Simulation summary

formula; theory; result
HfH(cyclo[CCHCHCHCH])(NH) adsorbed on Hf/N-terminated HfN(100); rev-vdW-DF2; "largest C-C bond length inside the adsorbate 1.46 Å; d(Hf–H) in the adsorbate 1.94 Å; d(Hf–N) in the adsorbate 1.99 Å"
BHOC(CF3)(CHC(CF3)(O))/Ir(100); rev-vdW-DF2; "largest C-C bond length inside the adsorbate 1.54 Å; r_max(C–F), adsorbate-internal bonds 1.36 Å"